Computed values

Task: estimate the r²SCAN ΔSCF on r²SCAN+rVV10 geometries result for a surface Ru atom (bonded to H, 6 Al and 4 Ru; 0.1 Å above the adsorbate-free surface's top heavy atom) beside reacted MeSH (split into CH3S (on Ru) and H (on Ru)) on bare RuAl(110) surface (adsorption density 1.00 nm⁻²) (remark: its lab check passed, but had no case like this; other products may be lower).
Answer: Ru 3d5/2 CLS relative to the substrate component -0.05 eV, initial-state contribution to the Ru 3d5/2 core-level shift relative to the substrate peak 0.05 eV and Ru 3d5/2 XPS shift due to final-state effects, measured from the substrate's own peak -0.10 eV